Relaxed structures from a DFT study of SiH2Cl adsorbed on Co/Si-terminated CoSi(100) precovered with 0.6 iPr-dad per nm²

They can include metastable forms and reference structures, such as a clean host or a free molecule. Learned potentials proposed many of the starting structures, and made any amorphous part.

A slab (C8ClCo64H18N2Si65), relaxed in rev-vdW-DF2 with the first 64 atoms held:
158
Lattice="12.4992 0 0 0 12.4992 0 0 0 25" pbc="T T F"
Co 0 2.219 6
Co 6.25 2.219 6
Co 3.125 5.344 6
Co 9.374 5.344 6
Co 0 8.469 6
Co 6.25 8.469 6
Co 3.125 11.594 6
Co 9.374 11.594 6
Si 0.983 0 6.055
Si 7.232 0 6.055
Si 4.107 3.125 6.055
Si 10.357 3.125 6.055
Si 0.983 6.25 6.055
Si 7.232 6.25 6.055
Si 4.107 9.374 6.055
Si 10.357 9.374 6.055
Si 4.687 0.58 6.874
Si 10.937 0.58 6.874
Co 2.468 1.562 6.929
Co 8.718 1.562 6.929
Si 1.562 3.704 6.874
Si 7.812 3.704 6.874
Co 5.593 4.687 6.929
Co 11.842 4.687 6.929
Si 4.687 6.829 6.874
Si 10.937 6.829 6.874
Co 2.468 7.812 6.929
Co 8.718 7.812 6.929
Si 1.562 9.954 6.874
Si 7.812 9.954 6.874
Co 5.593 10.937 6.929
Co 11.842 10.937 6.929
Co 4.687 2.468 8.21
Co 10.937 2.468 8.21
Co 1.562 5.593 8.21
Co 7.812 5.593 8.21
Co 4.687 8.718 8.21
Co 10.937 8.718 8.21
Co 1.562 11.842 8.21
Co 7.812 11.842 8.21
Si 0.58 1.562 8.264
Si 6.829 1.562 8.264
Si 3.704 4.687 8.264
Si 9.954 4.687 8.264
Si 0.58 7.812 8.264
Si 6.829 7.812 8.264
Si 3.704 10.937 8.264
Si 9.954 10.937 8.264
Co 5.344 0 9.139
Co 11.594 0 9.139
Si 3.125 0.983 9.084
Si 9.374 0.983 9.084
Co 2.219 3.125 9.139
Co 8.469 3.125 9.139
Si 0 4.107 9.084
Si 6.25 4.107 9.084
Co 5.344 6.25 9.139
Co 11.594 6.25 9.139
Si 3.125 7.232 9.084
Si 9.374 7.232 9.084
Co 2.219 9.374 9.139
Co 8.469 9.374 9.139
Si 0 10.357 9.084
Si 6.25 10.357 9.084
Co 0.014 2.231 10.415
Co 6.249 2.205 10.413
Co 3.134 5.346 10.424
Co 9.385 5.333 10.433
Co 0.009 8.455 10.429
Co 6.267 8.486 10.435
Co 3.136 11.579 10.418
Co 9.376 11.589 10.45
Si 0.985 0.001 10.483
Si 4.098 3.136 10.476
Si 10.356 3.124 10.494
Si 7.226 6.243 10.481
Si 0.989 6.251 10.494
Si 4.123 9.375 10.499
Si 10.36 9.374 10.484
Si 7.236 12.483 10.516
Si 4.672 0.577 11.29
Si 10.977 0.578 11.273
Co 2.471 1.547 11.292
Si 1.561 3.706 11.304
Si 7.813 3.666 11.313
Co 5.596 4.665 11.304
Co 11.844 4.685 11.345
Si 4.696 6.823 11.306
Si 10.962 6.819 11.296
Co 2.504 7.789 11.308
Co 8.716 7.814 11.299
Si 1.566 9.937 11.294
Si 7.852 9.957 11.326
Co 11.865 10.894 11.303
Co 8.747 1.518 11.373
Co 5.641 10.925 11.388
Co 4.685 2.506 12.585
Co 10.986 2.485 12.61
Co 1.603 5.62 12.62
Co 7.802 5.551 12.596
Co 4.758 8.741 12.635
Co 11.029 8.721 12.649
Co 1.618 11.872 12.592
Si 6.767 1.593 12.667
Si 3.707 10.928 12.743
Si 9.941 4.576 12.832
Si 0.639 7.768 12.841
Si 9.996 10.973 12.793
Co 7.835 11.852 12.768
Si 0.623 1.564 12.851
Si 3.727 4.687 12.856
Si 6.866 7.768 12.866
Si 9.371 7.036 13.297
Co 2.201 3.098 13.412
Co 5.323 6.204 13.421
Co 2.221 9.327 13.401
Co 11.643 12.444 13.375
Si 9.608 0.925 13.513
Si 3.187 0.975 13.459
Co 8.33 3.012 13.535
Si 0.086 4.08 13.487
Si 6.263 4.068 13.499
Co 11.512 6.193 13.498
Si 3.218 7.206 13.482
Co 8.584 9.229 13.533
Si 6.383 10.197 13.539
Si 0.131 10.318 13.475
Co 5.309 12.487 13.471
Si 10.429 8.994 14.801
C 7.785 12.446 14.774
N 8.524 1.214 14.92
N 5.719 11.194 14.977
H 8.63 9.274 15.096
C 6.36 12.422 15.173
H 8.342 11.636 15.275
H 4.032 10.053 15.381
H 10.496 3.002 15.841
H 8.856 3.717 15.807
Cl 11.154 7.108 15.79
H 10.855 9.926 15.892
H 5.999 0.549 15.997
C 4.763 10.634 15.976
H 3.559 12.447 16.113
C 8.902 1.596 16.314
C 9.51 2.992 16.329
H 6.009 8.87 16.277
H 10.781 0.505 16.371
C 4.009 11.689 16.772
H 7.955 1.621 16.886
C 5.532 9.664 16.872
C 9.85 0.581 16.958
H 9.408 12.076 17.03
H 3.193 11.199 17.323
H 9.634 3.342 17.366
H 6.316 10.194 17.438
H 4.654 12.193 17.508
H 4.846 9.191 17.589
H 10.11 0.906 17.976

A slab (C8ClCo64H18N2Si65), relaxed in rev-vdW-DF2 with the first 64 atoms held:
158
Lattice="12.4992 0 0 0 12.4992 0 0 0 25" pbc="T T F"
Co 0 2.219 6
Co 6.25 2.219 6
Co 3.125 5.344 6
Co 9.374 5.344 6
Co 0 8.469 6
Co 6.25 8.469 6
Co 3.125 11.594 6
Co 9.374 11.594 6
Si 0.983 0 6.055
Si 7.232 0 6.055
Si 4.107 3.125 6.055
Si 10.357 3.125 6.055
Si 0.983 6.25 6.055
Si 7.232 6.25 6.055
Si 4.107 9.374 6.055
Si 10.357 9.374 6.055
Si 4.687 0.58 6.874
Si 10.937 0.58 6.874
Co 2.468 1.562 6.929
Co 8.718 1.562 6.929
Si 1.562 3.704 6.874
Si 7.812 3.704 6.874
Co 5.593 4.687 6.929
Co 11.842 4.687 6.929
Si 4.687 6.829 6.874
Si 10.937 6.829 6.874
Co 2.468 7.812 6.929
Co 8.718 7.812 6.929
Si 1.562 9.954 6.874
Si 7.812 9.954 6.874
Co 5.593 10.937 6.929
Co 11.842 10.937 6.929
Co 4.687 2.468 8.21
Co 10.937 2.468 8.21
Co 1.562 5.593 8.21
Co 7.812 5.593 8.21
Co 4.687 8.718 8.21
Co 10.937 8.718 8.21
Co 1.562 11.842 8.21
Co 7.812 11.842 8.21
Si 0.58 1.562 8.264
Si 6.829 1.562 8.264
Si 3.704 4.687 8.264
Si 9.954 4.687 8.264
Si 0.58 7.812 8.264
Si 6.829 7.812 8.264
Si 3.704 10.937 8.264
Si 9.954 10.937 8.264
Co 5.344 0 9.139
Co 11.594 0 9.139
Si 3.125 0.983 9.084
Si 9.374 0.983 9.084
Co 2.219 3.125 9.139
Co 8.469 3.125 9.139
Si 0 4.107 9.084
Si 6.25 4.107 9.084
Co 5.344 6.25 9.139
Co 11.594 6.25 9.139
Si 3.125 7.232 9.084
Si 9.374 7.232 9.084
Co 2.219 9.374 9.139
Co 8.469 9.374 9.139
Si 0 10.357 9.084
Si 6.25 10.357 9.084
Co 0.017 2.201 10.417
Co 6.261 2.229 10.426
Co 3.139 5.348 10.431
Co 9.386 5.336 10.426
Co 0.006 8.481 10.429
Co 6.259 8.46 10.434
Co 3.14 11.584 10.423
Co 9.398 11.59 10.421
Si 4.108 3.137 10.496
Si 10.354 3.123 10.474
Si 0.973 6.25 10.487
Si 7.24 6.243 10.494
Si 4.112 9.379 10.487
Si 10.363 9.376 10.504
Si 0.988 12.494 10.482
Si 7.242 12.494 10.479
Si 4.692 0.582 11.286
Si 10.961 0.562 11.297
Co 2.489 1.528 11.304
Co 8.726 1.543 11.339
Si 1.562 3.677 11.291
Si 7.827 3.696 11.328
Co 11.845 4.657 11.3
Si 4.713 6.829 11.303
Si 10.944 6.819 11.305
Co 2.46 7.816 11.305
Co 8.749 7.782 11.309
Si 1.576 9.94 11.318
Si 7.826 9.939 11.301
Co 5.619 10.91 11.314
Co 5.599 4.692 11.351
Co 11.846 10.948 11.365
Co 10.935 2.446 12.557
Co 4.718 2.495 12.618
Co 1.562 5.564 12.594
Co 7.852 5.6 12.624
Co 10.996 8.733 12.64
Co 1.597 11.839 12.595
Co 7.884 11.865 12.593
Si 6.825 1.572 12.735
Co 4.775 8.741 12.654
Si 0.578 1.524 12.795
Si 9.968 4.642 12.84
Si 6.886 7.771 12.83
Si 3.716 10.983 12.78
Si 3.723 4.626 12.863
Si 0.606 7.785 12.883
Si 10 10.907 12.851
Si 3.123 7.066 13.314
Co 2.174 3.041 13.411
Co 11.568 6.178 13.405
Co 8.467 9.319 13.41
Co 5.339 12.465 13.392
Si 3.218 0.943 13.473
Si 9.456 0.863 13.485
Co 8.441 3.068 13.541
Si 0.045 4.018 13.452
Si 6.324 4.095 13.517
Co 5.277 6.226 13.512
Si 9.465 7.184 13.475
Co 2.32 9.256 13.544
Si 0.101 10.296 13.486
Si 6.375 10.336 13.469
Co 11.598 12.449 13.628
Si 4.17 9.044 14.809
N 8.896 1.598 15.054
H 2.408 9.339 15.112
H 6.994 0.74 15.151
N 11.845 0.622 15.38
H 1.132 12.058 15.422
C 9.93 2.152 15.831
Cl 4.926 7.18 15.8
C 7.763 1.05 15.886
H 4.617 9.998 15.873
H 8.619 11.548 15.942
C 11.213 1.653 15.984
C 0.478 0.036 16.168
H 1.613 1.902 16.27
H 6.913 3.022 16.252
H 9.645 2.976 16.489
H 11.863 10.7 16.529
C 8.229 12.306 16.639
C 7.146 2.098 16.804
H 11.773 2.173 16.768
C 1.34 1.054 16.919
C 12.436 11.449 17.097
H 2.271 0.554 17.227
H 6.205 1.702 17.214
H 7.381 11.864 17.184
H 9.018 0.058 17.364
H 0.767 10.936 17.607
H 7.801 2.345 17.652
H 0.862 1.442 17.831
H 11.773 11.885 17.861

A slab (C8ClCo64H18N2Si65), relaxed in rev-vdW-DF2 with the first 64 atoms held:
158
Lattice="12.4992 0 0 0 12.4992 0 0 0 25" pbc="T T F"
Co 0 2.219 6
Co 6.25 2.219 6
Co 3.125 5.344 6
Co 9.374 5.344 6
Co 0 8.469 6
Co 6.25 8.469 6
Co 3.125 11.594 6
Co 9.374 11.594 6
Si 0.983 0 6.055
Si 7.232 0 6.055
Si 4.107 3.125 6.055
Si 10.357 3.125 6.055
Si 0.983 6.25 6.055
Si 7.232 6.25 6.055
Si 4.107 9.374 6.055
Si 10.357 9.374 6.055
Si 4.687 0.58 6.874
Si 10.937 0.58 6.874
Co 2.468 1.562 6.929
Co 8.718 1.562 6.929
Si 1.562 3.704 6.874
Si 7.812 3.704 6.874
Co 5.593 4.687 6.929
Co 11.842 4.687 6.929
Si 4.687 6.829 6.874
Si 10.937 6.829 6.874
Co 2.468 7.812 6.929
Co 8.718 7.812 6.929
Si 1.562 9.954 6.874
Si 7.812 9.954 6.874
Co 5.593 10.937 6.929
Co 11.842 10.937 6.929
Co 4.687 2.468 8.21
Co 10.937 2.468 8.21
Co 1.562 5.593 8.21
Co 7.812 5.593 8.21
Co 4.687 8.718 8.21
Co 10.937 8.718 8.21
Co 1.562 11.842 8.21
Co 7.812 11.842 8.21
Si 0.58 1.562 8.264
Si 6.829 1.562 8.264
Si 3.704 4.687 8.264
Si 9.954 4.687 8.264
Si 0.58 7.812 8.264
Si 6.829 7.812 8.264
Si 3.704 10.937 8.264
Si 9.954 10.937 8.264
Co 5.344 0 9.139
Co 11.594 0 9.139
Si 3.125 0.983 9.084
Si 9.374 0.983 9.084
Co 2.219 3.125 9.139
Co 8.469 3.125 9.139
Si 0 4.107 9.084
Si 6.25 4.107 9.084
Co 5.344 6.25 9.139
Co 11.594 6.25 9.139
Si 3.125 7.232 9.084
Si 9.374 7.232 9.084
Co 2.219 9.374 9.139
Co 8.469 9.374 9.139
Si 0 10.357 9.084
Si 6.25 10.357 9.084
Co 0.026 2.232 10.444
Co 6.261 2.208 10.434
Co 9.384 5.334 10.415
Co 6.258 8.488 10.421
Co 12.496 8.456 10.412
Co 3.13 11.577 10.428
Co 9.381 11.591 10.421
Si 4.112 3.133 10.48
Si 10.377 3.129 10.491
Co 3.13 5.335 10.454
Si 0.988 6.228 10.521
Si 7.233 6.255 10.481
Si 4.104 9.377 10.504
Si 10.347 9.386 10.476
Si 0.975 12.488 10.482
Si 7.237 12.497 10.489
Si 4.702 0.584 11.271
Si 10.944 0.57 11.306
Co 8.76 1.539 11.297
Co 2.488 1.551 11.28
Si 1.605 3.703 11.34
Si 7.819 3.696 11.288
Co 5.62 4.645 11.306
Si 4.721 6.821 11.282
Si 10.922 6.829 11.292
Co 8.718 7.801 11.293
Si 1.564 9.91 11.315
Si 7.805 9.956 11.307
Co 11.844 10.914 11.308
Co 11.888 4.678 11.383
Co 2.496 7.761 11.373
Co 5.575 10.961 11.371
Co 10.987 2.493 12.621
Co 7.869 5.629 12.587
Co 4.733 8.74 12.624
Co 10.928 8.758 12.586
Co 1.549 11.794 12.597
Co 7.841 11.863 12.617
Co 4.764 2.448 12.663
Si 9.955 4.684 12.739
Si 0.514 7.843 12.673
Si 0.595 1.52 12.844
Si 6.92 1.516 12.786
Si 3.766 4.664 12.84
Co 1.598 5.606 12.776
Si 6.868 7.815 12.846
Si 3.691 10.83 12.866
Si 9.967 10.937 12.85
Si 3.094 0.794 13.293
Co 8.463 3.083 13.394
Co 5.396 6.192 13.383
Co 8.439 9.351 13.419
Co 11.566 12.45 13.425
Si 9.464 0.959 13.484
Co 2.267 2.969 13.465
Si 0.121 3.947 13.528
Si 6.376 4.093 13.476
Co 11.556 6.242 13.474
Si 3.354 7.158 13.509
Si 9.432 7.229 13.462
Co 2.084 9.255 13.527
Si 0.015 10.31 13.502
Si 6.32 10.337 13.505
Co 5.273 12.497 13.562
Si 5.022 1.86 14.824
C 1.548 6.173 14.782
N 2.295 7.434 14.934
N 11.96 4.949 14.973
H 5.272 0.118 15.142
C 0.118 6.165 15.172
H 2.092 5.36 15.297
H 10.271 3.814 15.385
Cl 3.123 2.515 15.818
H 5.954 2.328 15.895
H 4.19 9.302 15.857
H 2.512 9.916 15.915
C 11.008 4.39 15.977
H 12.265 6.797 15.996
H 9.811 6.207 16.125
H 12.251 2.622 16.265
H 4.657 6.836 16.288
C 2.703 7.784 16.327
C 3.227 9.214 16.381
C 10.263 5.447 16.78
C 11.782 3.417 16.865
H 3.37 5.765 16.901
C 3.734 6.803 16.892
H 1.779 7.727 16.933
H 9.451 4.959 17.338
H 0.073 3.943 17.424
H 3.374 9.524 17.427
H 10.916 5.948 17.511
H 11.1 2.944 17.588
H 3.989 7.08 17.925

A slab (C8ClCo64H18N2Si65), relaxed in rev-vdW-DF2 with the first 64 atoms held:
158
Lattice="12.4992 0 0 0 12.4992 0 0 0 25" pbc="T T F"
Co 0 2.219 6
Co 6.25 2.219 6
Co 3.125 5.344 6
Co 9.374 5.344 6
Co 0 8.469 6
Co 6.25 8.469 6
Co 3.125 11.594 6
Co 9.374 11.594 6
Si 0.983 0 6.055
Si 7.232 0 6.055
Si 4.107 3.125 6.055
Si 10.357 3.125 6.055
Si 0.983 6.25 6.055
Si 7.232 6.25 6.055
Si 4.107 9.374 6.055
Si 10.357 9.374 6.055
Si 4.687 0.58 6.874
Si 10.937 0.58 6.874
Co 2.468 1.562 6.929
Co 8.718 1.562 6.929
Si 1.562 3.704 6.874
Si 7.812 3.704 6.874
Co 5.593 4.687 6.929
Co 11.842 4.687 6.929
Si 4.687 6.829 6.874
Si 10.937 6.829 6.874
Co 2.468 7.812 6.929
Co 8.718 7.812 6.929
Si 1.562 9.954 6.874
Si 7.812 9.954 6.874
Co 5.593 10.937 6.929
Co 11.842 10.937 6.929
Co 4.687 2.468 8.21
Co 10.937 2.468 8.21
Co 1.562 5.593 8.21
Co 7.812 5.593 8.21
Co 4.687 8.718 8.21
Co 10.937 8.718 8.21
Co 1.562 11.842 8.21
Co 7.812 11.842 8.21
Si 0.58 1.562 8.264
Si 6.829 1.562 8.264
Si 3.704 4.687 8.264
Si 9.954 4.687 8.264
Si 0.58 7.812 8.264
Si 6.829 7.812 8.264
Si 3.704 10.937 8.264
Si 9.954 10.937 8.264
Co 5.344 0 9.139
Co 11.594 0 9.139
Si 3.125 0.983 9.084
Si 9.374 0.983 9.084
Co 2.219 3.125 9.139
Co 8.469 3.125 9.139
Si 0 4.107 9.084
Si 6.25 4.107 9.084
Co 5.344 6.25 9.139
Co 11.594 6.25 9.139
Si 3.125 7.232 9.084
Si 9.374 7.232 9.084
Co 2.219 9.374 9.139
Co 8.469 9.374 9.139
Si 0 10.357 9.084
Si 6.25 10.357 9.084
Co 0.009 2.208 10.416
Co 6.245 2.211 10.409
Co 3.132 5.345 10.425
Co 9.387 5.344 10.43
Co 0.005 8.459 10.44
Co 6.275 8.483 10.436
Co 3.134 11.582 10.414
Co 9.362 11.582 10.43
Si 0.984 0.004 10.479
Si 4.094 3.139 10.478
Si 10.355 3.114 10.486
Si 0.982 6.246 10.499
Si 7.234 6.258 10.495
Si 4.13 9.373 10.495
Si 10.363 9.352 10.495
Si 7.23 12.491 10.51
Si 4.666 0.585 11.287
Si 10.977 0.571 11.297
Co 2.462 1.545 11.302
Si 1.551 3.691 11.303
Si 7.811 3.685 11.306
Co 5.597 4.668 11.304
Co 11.852 4.654 11.303
Si 4.702 6.822 11.305
Si 10.951 6.818 11.313
Co 2.506 7.778 11.305
Si 1.595 9.935 11.272
Si 7.833 9.959 11.319
Co 11.869 10.902 11.316
Co 8.742 1.525 11.357
Co 8.743 7.807 11.358
Co 5.639 10.932 11.379
Co 4.68 2.511 12.586
Co 10.974 2.479 12.61
Co 1.602 5.601 12.619
Co 7.823 5.576 12.604
Co 4.766 8.743 12.626
Co 1.611 11.868 12.591
Si 6.763 1.612 12.659
Co 11.04 8.747 12.711
Si 3.712 10.938 12.735
Si 9.937 10.982 12.654
Si 9.956 4.606 12.816
Co 7.829 11.903 12.776
Si 0.584 1.512 12.893
Si 3.726 4.68 12.863
Si 0.659 7.751 12.869
Si 6.885 7.776 12.88
Co 2.183 3.082 13.412
Co 5.33 6.207 13.42
Co 11.559 6.183 13.414
Co 2.261 9.315 13.377
Si 0.198 10.249 13.406
Co 5.291 0.003 13.467
Si 3.176 0.977 13.463
Si 9.574 0.972 13.532
Co 8.344 3.037 13.498
Si 0.073 4.056 13.47
Si 6.276 4.084 13.495
Si 9.427 7.063 13.453
Si 3.233 7.194 13.476
Co 8.55 9.32 13.516
Si 6.371 10.22 13.533
Co 11.58 12.351 13.469
Si 10.361 9.178 14.815
C 7.738 12.495 14.77
N 8.457 1.271 14.919
N 5.695 11.207 14.973
H 8.642 9.495 15.084
C 6.315 12.443 15.178
H 8.314 11.699 15.273
H 4.009 10.057 15.361
H 9.266 3.787 15.574
Cl 11.163 11.256 15.611
H 5.946 0.552 16.01
C 4.736 10.636 15.964
H 10.558 2.655 16.063
H 10.683 8.461 16.083
H 3.523 12.443 16.11
C 8.546 1.856 16.29
C 9.543 3.006 16.306
H 5.986 8.873 16.256
H 7.54 2.271 16.497
C 3.973 11.681 16.765
C 5.505 9.662 16.855
H 9.884 0.422 17.245
H 9.557 3.476 17.3
H 3.155 11.183 17.306
C 8.873 0.832 17.377
H 6.285 10.189 17.428
H 8.161 12.493 17.395
H 4.611 12.18 17.51
H 4.817 9.181 17.565
H 8.825 1.33 18.357
